V5Ru4Co (P4/mmm), -0.75% equibiaxial strain in (001) by PBEsol (remark: doubtful: the average over energy may be far from the value at the Fermi level itself, and can even change the other way) => density of states N(E) averaged over approximately EF ± 0.2 eV 1.352 states/eV per atom
ScPt2Ag (P4/mmm) by PBEsol => E_f -0.83 eV atom⁻¹
Cu3Au-type PdCu3, uniaxial [111] strain of -1% by MEAM (force field) => strain energy per atom 0.778 meV/atom, uniaxial stress (tension positive) -2.059 GPa
HfZr2GeS8 (C222) by HSEsol => calculated direct band gap 1.225 eV
carbon diselenide (Cmce), external pressure of 4 GPa by LDA => calculated direct band gap 0.729 eV
Ti6Bi2P (P-62m) by PBEsol => E_f -0.57 eV atom⁻¹
HfMn2Zn3 (P4/mmm) by MACE-MPA-0 (machine-learned potential) => E_f -0.04 eV atom⁻¹
yttrium oxytelluride (I4/mmm), -1% equibiaxial strain in (110) by r2SCAN => lattice strain Δd/d0 of the (110) planes 0.525 %
Ni2Cu (P2/m) by EAM (force field) => mean atomic volume 11.2 Å³ per atom
CaMgPH (R-3m), +1% equibiaxial strain in (0001) by PBEsol => mean atomic volume 18.3 Å³ per atom
Cu3Ni (P63/mmc), using the Cu3Al cell parameters by r2SCAN => calculated Eg 0.00 eV; vs lab value: unstrained Cu0.75Ni0.25 (alloy, Fm-3m): band gap = 0 eV (metallic, no gap)
ZrNiGe4 (P4/mmm), +1% biaxial strain in the (001) plane by r2SCAN => mean atomic volume 17.9 Å³ per atom
Pb4CdS5 (Immm) by r2SCAN => conduction-band effective mass 0.23 m0
Ru4Cu (Immm) by PBEsol => mean atomic volume 13.0 Å³ per atom
Nb2Co3Mo (R-3m) by HSE06 => mean atomic volume 13.4 Å³ per atom
lithium zinc germanate (I-42m) by HSE06 => calculated Eg 4.91 eV